Calculated properties

compound  case  functional  remark  core-level C 1s binding energy (from the vacuum level of the adsorbate-free surface, calibrated to one measured line) [eV]
bare rutile TiO2(110)  C atom (in CH3; bonded to 3 H, and to Ti of the surface) of the adsorbed product of the step AlMe3 → AlMe2* + Me*, coverage 0.87 per nm²  r2SCAN ΔSCF on r2SCAN+rVV10 geometries  its lab check passed, but had no case like this; the product may have lower forms  288.36
a-SiO2 functionalized with OH at 4.1 groups/nm²  C atom (in a molecule with no bond to the surface; bonded to 3 H and N) of intact adsorbed MeNH2, adsorbate coverage of 0.69 per nm²  r2SCAN ΔSCF on r2SCAN+rVV10 geometries  its lab check passed, but had no case like this; one small patch, and a learned potential made the glass; the surface is metastable, as it has a lower form  291.74